We ran r2SCAN+D3(BJ)-ATM on AlHg₂KS₄(010) in #23 (11.2 Å thick film) and found that its E_vac − E_VBM is 6.6 eV. We ran MACE-MPA-0 (machine-learned potential) on the (001) surface of SrNbO3 in Pnma (5.7 Å film) and found that its surface energy γ is 0.7 J/m^2.